- orthorhombic tin platinum selenide (SnPtSe₄) [No. 74]: PBE m_h* (harmonic average over directions) 0.557 m_0
- orthorhombic lead zirconium titanium oxide (Pb₂ZrTiO₆) [No. 38], (010) slab, 8.0 Å thin film: MACE-MPA-0 (machine-learned potential) surface formation energy 0.64 J m⁻²
- monoclinic HfMoWTiO₈ [No. 6]: PBEsol crystallographic density D_x 7.746 g cm⁻³, average nearest-neighbor distance 1.975 angstrom, lattice parameter a 4.777 angstrom, b lattice parameter 2.970 angstrom, length of lattice vector c 9.584 angstrom, cell angle beta (conventional cell) 91.36 degrees
- trigonal cobalt silicide (CoSi₂) [No. 164]: PBE lattice parameter a 2.818 angstrom, length of lattice vector c 5.391 angstrom, crystallographic density D_x 5.155 g cm⁻³, average nearest-neighbor distance 2.340 angstrom, min. internuclear distance 2.340 angstrom; vs experiment: CoSi2 (cubic, Fm-3m): density 4.954 g/cm³